Simulation summary

At the DFT-LDA level, Be+Sn co-substituted AlN in the zinc blende structure (cation site fractions: Be 25%, Sn 25%) (no applied stress, one SQS realization with cell contents Al24Be12Sn12N48) (remark: not checked against measurements) shows a lattice constant a of 4.385 Å.
At the DFT (r2SCAN) level, rocksalt-structured AlN with 12.5% of its cation sites taken by Be and 12.5% by Sn (no applied stress, one SQS realization with cell contents Al36Be6Sn6N48) (remark: not checked against measurements) shows a lattice constant a of 4.122 Å.
According to DFT (r2SCAN), zinc blende AlN with Ga on 12.5% of the cation sites and Gd on 12.5% of the cation sites (stress-free, one quasi-random Al36Ga6Gd6N48 cell) (remark: not checked against measurements) has a lattice constant a of 4.503 Å.
At the DFT (r2SCAN) level, layered hexagonal GaN co-doped with 4.17 cat% Li and 8.33 cat% Ti, held flat (no applied stress, one SQS realization with cell contents Ga42Ti4Li2N48) (remark: not checked against measurements) shows a lattice constant a of 3.322 Å and a lattice constant c of 4.669 Å.
At the DFT (r2SCAN) level, layered hexagonal GaN co-doped with 8.33 cat% Li and 16.7 cat% Hf, held flat (no applied stress, one SQS realization with cell contents Ga36Hf8Li4N48) (remark: not checked against measurements) shows a lattice constant a of 3.399 Å and a lattice constant c of 4.637 Å.
According to DFT (r2SCAN), Y-doped layered hexagonal ZnO with charge-compensating cation vacancies (Y on 4.17%, vacancies on 2.08% of cation sites), layers held flat (no applied stress, one SQS realization with cell contents Zn45Y2O48) (remark: not checked against measurements) has a lattice constant a of 3.439 Å and a lattice constant c of 4.453 Å.
According to DFT-LDA, Sc-doped layered hexagonal Zn0.67Mg0.33O with charge-compensating cation vacancies (Sc on 8.33%, vacancies on 4.17% of cation sites), layers held flat (no applied stress, one SQS realization with cell contents Zn26Mg16Sc4O48) (remark: not checked against measurements) has a lattice constant a of 3.420 Å and a lattice constant c of 4.311 Å.
According to DFT (r2SCAN), layered hexagonal AlN co-doped with 12.5 cat% Li and 12.5 cat% Ta, held flat (no applied stress, one SQS realization with cell contents Al36Li6Ta6N48) (remark: not checked against measurements) has a lattice constant a of 3.353 Å and a lattice constant c of 4.241 Å.